orthorhombic VCu3Ru5 (space group Imm2) by HSE06 (remark: doubtful: it includes the strain energy of another functional's geometry) => energy of mixing from VRu8 and VCu8 in the I4/mmm structure 50.78 meV/atom